At the r²SCAN ΔSCF level, a Zn atom (neighbours O at 1.92, 1.92, 2.04 and 2.22 Å; nearest metal Zn at 2.95 Å) in amorphous InGaZnO4 of low density (5.24 g/cm³) (defect-free, quenched sample 2) (remark: not checked against measurements; a learned potential made the glass) shows a Zn 2p XPS binding energy shift vs. the mean over Zn atoms in the defect-free film of 0.13 eV.